| Crystal | Symmetry | Functional | me* [m₀] |
|---|---|---|---|
| Ni2FeAsO6 | #146 | r2SCAN+U | 12.00 |